compound & space group & system & theory & VBM depth below vacuum [eV] \\
\hline
rhombohedral Sb2SeS2 & R-3m, No. 166 & (0001) surface plane & r2SCAN+rVV10 & 5.91 \\
tetragonal Ba3Hf2O7 & I4/mmm, No. 139 & (0 0 1) surface plane & r²SCAN & 3.94 \\
orthorhombic AgHgTeF & Pmma, No. 51 & (1 1 1) surface plane & r²SCAN & 4.92 \\
orthorhombic MnAlSbO5 & Pbam, No. 55 & (2 0 1) surface plane & r2SCAN+U & 5.46 \\
orthorhombic InSbSe & Pnma, No. 62 & (0 0 1) surface plane & r2SCAN+rVV10 & 5.63 \\
orthorhombic CuSiON & Cmce, No. 64 & (1 3 1) surface plane & r²SCAN & 5.33 \\
zinc-blende BeSe & F-43m & (110) surface & r²SCAN & 6.22 \\
α-hexacelsian (barium aluminum silicate) & - & (0001) surface plane & r²SCAN & 5.00 \\